PET-OMat-S (machine-learned potential) predicts that YNi4Sn (Cmmm) has a lowest optical-branch frequency at the BZ center (negative for an imaginary mode) of 79.20 cm^-1.
DFT-PBEsol gives magnetite (ferrosoferric oxide) (at 20 GPa) (remark: doubtful: the run may have ended in a false, metastable or unconverged electronic or spin state) a lowest optical-branch frequency at the BZ center (negative for an imaginary mode) of 162.7 cm^-1.